DFT results

| Formula | Space group | Case | Functional | Remark | Result | experiment |
|---|---|---|---|---|---|---|
| trigonal LaScO3 (lanthanum scandate) | P3m1 | - | PW91 | - | hole mass (harmonic mean over directions) 1.944 m_e | - |
| monoclinic TaZrSe4 | P2/m | - | PBE+D3(BJ) | - | energy of formation -1.06 eV per atom | - |
| SiTeO4 | Cmmm | - | PET-OMat-S (machine-learned potential) | - | shear modulus (Hill average) 88.32 GPa; Young's modulus (Hill average) 227.8 GPa; Poisson's ratio (Hill average) 0.290; longitudinal speed of sound in a polycrystal 7.422 km/s; transverse speed of sound in a polycrystal 4.038 km/s; elastic Debye temperature 599.0 K | - |
| Sb2S3 | R-3m | - | PBE0 | - | calculated band gap 1.10 eV | Sb2S3 (Pnma): band gap = 1.78 eV (direct) |
| HfTiO4 | P-4m2 | at 3 GPa | PET-MAD-S 1.6 (machine-learned potential) | - | volume 10.4 Å³ per atom | - |
| trigonal GaAlNP | P3m1 | +1.6% biaxial strain in the (0001) plane | GGA-PBE | without LO-TO splitting | top optical phonon 678 cm⁻¹ | - |
| tetragonal Zr2GeSiO8 | I-4 | -1.2% uniaxial strain along [110] | HSE06@PBE | - | calculated smallest direct gap 6.244 eV | - |
| cubic NiSiAs | F-43m | - | GGA-PBE | - | lowest optical phonon at the zone centre (negative if imaginary) 188.2 cm⁻¹ | - |